DFT results

With PBEsol, we obtain for Si: silicon with 2 Si added, structure 07bc60 an energy from the start of -1.71 eV.